DFT results

Q: What does HSE06 hybrid DFT give for an O atom (bonded to 1 Si at 1.62 Å and 2 Hf at 2.19 to 2.23 Å; 2.3 Å from the defect's centre; at the interface) at an O vacancy (charge +1; spin moment 1 μB; 0.7 Å into the monoclinic HfO2 from the interface) in a stack of monoclinic HfO2(001) on amorphous SiO2 (remark: one small model of the interface)?
A: The q_IAO(O) in the ground state is -0.85 e.

Task: estimate the HSE06 hybrid DFT result for an O atom (bonded to 4 Al at 1.82 to 1.99 Å; 4.8 Å from the defect's centre; 1.6 Å into the amorphous Al2O3 from the interface) at an O vacancy with added 2 F (charge 0; 1.8 Å into the amorphous Al2O3 from the interface) in a stack of amorphous Al2O3 on amorphous SiO2 (remark: one small model of the interface; includes a wider rearrangement of the stack).
Answer: q_IAO(O) in the ground state -0.90 e